the aqueous cleavage of the Si-H bond of SiH-H on an edge of a ten-atom cage cut from silicon and capped with H, as on a (100) face (a cluster model of silicon) by HF with H3O⁺, 3 further explicit waters, etchant at 1 mol/L, its parts already together, direct path with no adduct by ωB97M-V/C-PCM//B3LYP-D4 (remark: this method missed its lab check; the change with temperature is unreliable) -> log10 k (Eyring, per bond, k in s⁻¹, 80 °C, 1 M preassociated etchant) -5.6